DFT results

| Formula | Functional | Lattice parameter a [Å] | Volumetric mass density [g cm⁻³] | Average nearest-neighbor distance [Å] | Mean nearest-neighbour (NN) distance of zinc for a coordination number of 4 [Å] | observed |
|---|---|---|---|---|---|---|
| zinc-blende ZnO | r²SCAN | 4.563 | 5.690 | 1.976 | 1.976 | a = 4.463 Å (zinc blende); ZnO (P63mc): density 5.66 g/cm³ (300 K) |